intermetallic MoIr2Co (space group #40) was studied in r2SCAN, where its magnetization M equals 0.3 μB/atom.